r²SCAN+rVV10 gives a (11$\bar{2}$3) slab of MgHgTeSe in R3m, No. 160 an E$_{surf}$ of 0.5 J m⁻².